DFT results

Task: estimate the DFT (LDA) result for Kr (Im-3m).
Answer: E − E_fcc 8.95 meV/atom